compound, symmetry, theory, remark, mean clamped-ion dielectric constant, long-wavelength index of refraction (isotropic average)
Cs3TeO4H, P-43m, DFT-PBEsol, doubtful, 3.021, 1.738